Formula, System, Theory, Remark, Result
"In-Ga-Zn oxide (amorphous, 1:3:2 metal atomic ratio)", "Ga atom (bonded to 4 O at 1.78 to 1.94 Å), no defects, quench #2", r2SCAN with semicore states, such values missed their lab check; a learned potential made the glass, quadrupole coupling C_Q of ⁷¹Ga -25.7 MHz
amorphous InGaZnO4 of low density (5.24 g/cm³), "Ga atom (bonded to 4 O; 3.53 Å from the defect) at an O vacancy holding one H (charge +1; as H on metal; the missing O was bonded to 2 In and 2 Zn; nearest metals In at 2.2 Å, Zn at 2.3 Å, Zn at 3.2 Å, In at 3.3 Å and Ga at 3.5 Å)", HSE06 on r2SCAN geometries, such values missed their lab check; a learned potential made the glass; includes a lasting rearrangement of the glass, quadrupole coupling C_Q of ⁷¹Ga 17.5 MHz
"In-Ga-Zn oxide (amorphous, 2:2:1 metal atomic ratio)", "Ga atom (bonded to 5 O; 2.78 Å from the defect) at interstitial H (charge -1; as H on metal; nearest metals In at 1.9 Å, In at 2.0 Å, Ga at 2.8 Å, Ga at 3.0 Å and In at 3.3 Å)", r2SCAN meta-GGA, such values missed their lab check; a learned potential made the glass; usually not the lowest form at this charge, quadrupole coupling C_Q of ⁷¹Ga 14.1 MHz; field-gradient asymmetry η 0.69
"In-Ga-Zn oxide (amorphous, 3:2:1 metal atomic ratio)", "Ga atom (bonded to 5 O at 1.86 to 2.24 Å), no defects, quench #2", r2SCAN with semicore states, such values missed their lab check; a learned potential made the glass, quadrupole coupling C_Q of ⁷¹Ga 11.6 MHz
a-Ga₂O₃, "Ga atom (bonded to 4 O at 1.82 to 1.92 Å), no defects, quench #4", r2SCAN meta-GGA, "such values missed their lab check; a learned potential made the glass; the sign means little, as η is near 1", quadrupole coupling C_Q of ⁷¹Ga -20.0 MHz; field-gradient asymmetry η 0.97
non-crystalline Ga-Zn oxide of metal composition Ga:Zn = 1:2, "Ga atom (bonded to 4 O at 1.83 to 1.89 Å), no defects, quench #1", LAK on r2SCAN geometries, such values missed their lab check; a learned potential made the glass, quadrupole coupling C_Q of ⁷¹Ga 16.5 MHz
amorphous In-Ga oxide (In:Ga = 3:1), "Ga atom (bonded to 5 O; 3.51 Å from the defect) at interstitial H (charge -1; as a hydroxyl; nearest metals In at 2.6 Å, Ga at 2.6 Å, In at 2.8 Å, In at 2.8 Å and In at 3.1 Å)", HSE06 on r2SCAN geometries, "such values missed their lab check; a learned potential made the glass; it may ionize in a larger cell; metals trap two of the electrons, and in HSE06 such forms are almost never as stable as charge +1; includes a lasting rearrangement of the glass", quadrupole coupling C_Q of ⁷¹Ga 8.0 MHz
non-crystalline Ga-Zn oxide of metal composition Ga:Zn = 1:1, "Ga atom (bonded to 4 O; 3.01 Å from the defect) at an O vacancy holding two H (charge 0; as two H on metals; the missing O was bonded to 2 Ga and 1 Zn; nearest metals Ga at 1.8 Å, Zn at 1.9 Å, Ga at 2.2 Å, Zn at 3.2 Å and Ga at 3.2 Å)", LAK on r2SCAN geometries, such values missed their lab check; a learned potential made the glass, quadrupole coupling C_Q of ⁷¹Ga 15.0 MHz
non-crystalline In-Ga oxide of metal composition In:Ga = 1:2, "Ga atom (bonded to 4 O; 1.74 Å from the defect) at an O vacancy (charge +2; the missing O was bonded to 1 In and 2 Ga; nearest metals Ga at 1.7 Å, Ga at 1.9 Å, In at 2.2 Å, In at 3.2 Å and Ga at 3.5 Å)", HSE06 on r2SCAN geometries, such values missed their lab check; a learned potential made the glass, quadrupole coupling C_Q of ⁷¹Ga -21.4 MHz
non-crystalline In-Ga oxide of metal composition In:Ga = 1:1, "Ga atom (bonded to 4 O; 3.98 Å from the defect) at an O vacancy holding one H (charge +1; as H on metal; the missing O was bonded to 1 In and 2 Ga; nearest metals Ga at 1.7 Å, In at 2.2 Å, Ga at 2.8 Å, In at 3.4 Å and Ga at 3.6 Å)", r2SCAN meta-GGA, "such values missed their lab check; a learned potential made the glass; includes a lasting rearrangement of the glass; the sign means little, as η is near 1", quadrupole coupling C_Q of ⁷¹Ga 10.2 MHz; field-gradient asymmetry η 0.99
"In-Ga-Zn oxide (amorphous, 2:1:1 metal atomic ratio)", "Ga atom (bonded to 4 O; 2.96 Å from the defect) at interstitial H (charge -1; as a hydroxyl; nearest metals Zn at 2.5 Å, Zn at 2.6 Å, Ga at 2.7 Å, In at 2.8 Å and Ga at 3.0 Å)", HSE06 on r2SCAN geometries, "such values missed their lab check; a learned potential made the glass; the structure isn't a minimum in HSE06; metals trap two of the electrons, and in HSE06 such forms are almost never as stable as charge +1; includes a lasting rearrangement of the glass", quadrupole coupling C_Q of ⁷¹Ga 12.1 MHz
"In-Ga-Zn oxide (amorphous, 1:3:6 metal atomic ratio)", "Ga atom (bonded to 4 O at 1.81 to 1.91 Å), no defects, quench #1", HSE06 on r2SCAN geometries, such values missed their lab check; a learned potential made the glass, quadrupole coupling C_Q of ⁷¹Ga -16.7 MHz